DFT results

HSE06 hybrid DFT run on Na₄LiS₂O₈F (No. 82) finished: net magnetization = 0.00 μB/atom
r²SCAN+U run on NaMnF3 (Pna21) finished: net magnetization = 0.00 μB/atom
r2SCAN meta-GGA run on Ni₂MnNbSb₂ (No. 115) finished: net magnetization = 0.89 μB/atom
optB86b-vdW run on ErLiTe₂ (No. 166) (remark: 4f moments left out) finished: net magnetization = 0.00 μB/atom
r2SCAN meta-GGA run on potassium chromate(VI) (No. 12) finished: net magnetization = 0.00 μB/atom
r2SCAN meta-GGA run on Tc₃Nb₃Rb₂Te₆ (No. 6) finished: net magnetization = 0.00 μB/atom
r2SCAN meta-GGA run on Mo₂CaK₄S₆ (No. 5) finished: net magnetization = 0.00 μB/atom
r2SCAN meta-GGA run on PdMnLiF₆ (No. 102) finished: net magnetization = 0.00 μB/atom
r2SCAN meta-GGA run on Cu2(AsO4)F (C2/c) finished: net magnetization = 0.00 μB/atom
r²SCAN+rVV10 run on LiH₂PO₄·H₂O (No. 1) finished: net magnetization = 0.00 μB/atom
DFT (PBE) run on Cd2SiO4 (Fddd) finished: net magnetization = 0.00 μB/atom
r²SCANh run on nickel orthotellurate (No. 148) finished: net magnetization = 0.00 μB/atom